Computed values

r2SCAN+rVV10 gives amorphous Hf67Sc33 oxide (remark: a learned potential made the glass; this method failed its lab check; its conductivities tend to be low) a 100 K thermal conductivity by the Allen-Feldman (AF) method of 0.408 W/(m K), a 150 K thermal conductivity by the Allen-Feldman (AF) method of 0.582 W/(m K), a 200 K thermal conductivity by the Allen-Feldman (AF) method of 0.713 W/(m K), a 250 K thermal conductivity by the Allen-Feldman (AF) method of 0.807 W/(m K), a 400 K thermal conductivity by the Allen-Feldman (AF) method of 0.956 W/(m K) and a 500 K thermal conductivity by the Allen-Feldman (AF) method of 1.00 W/(m K). r2SCAN+rVV10 predicts that amorphous Si0.94Al0.06O1.97 (remark: a learned potential made the glass; the cells have voids; this method failed its lab check; its conductivities tend to be low) has a 100 K thermal conductivity by the Allen-Feldman (AF) method of 0.455 W/(m K), a 150 K thermal conductivity by the Allen-Feldman (AF) method of 0.640 W/(m K), a 200 K thermal conductivity by the Allen-Feldman (AF) method of 0.769 W/(m K), a 250 K thermal conductivity by the Allen-Feldman (AF) method of 0.862 W/(m K), a 400 K thermal conductivity by the Allen-Feldman (AF) method of 1.03 W/(m K) and a 500 K thermal conductivity by the Allen-Feldman (AF) method of 1.09 W/(m K). r2SCAN+rVV10 predicts that amorphous Ge0.18Sb0.06Se0.76 (remark: a learned potential made the glass; this method failed its lab check; its conductivities tend to be low) has a 100 K thermal conductivity by the Allen-Feldman (AF) method of 0.126 W/(m K), a 150 K thermal conductivity by the Allen-Feldman (AF) method of 0.133 W/(m K), a 200 K thermal conductivity by the Allen-Feldman (AF) method of 0.136 W/(m K), a 250 K thermal conductivity by the Allen-Feldman (AF) method of 0.138 W/(m K), a 400 K thermal conductivity by the Allen-Feldman (AF) method of 0.139 W/(m K) and a 500 K thermal conductivity by the Allen-Feldman (AF) method of 0.140 W/(m K). r2SCAN+rVV10 predicts that amorphous Ge6Sb6Te88 (remark: a learned potential made the glass; this method failed its lab check; its conductivities tend to be low) has a 600 K thermal conductivity by the Allen-Feldman (AF) method of 0.142 W/(m K).